Simulation summary

tetragonal BaAgIn₂Pb (I4mm) by DFT-r2SCAN → reflectance dip wavelength 560 nm, reflectivity at the dip wavelength 58 %
rhombohedral Sr₃Re₂O₉ (R3̄m) by DFT-r2SCAN → reflectance dip wavelength 650 nm, reflectivity at the dip wavelength 0.0 %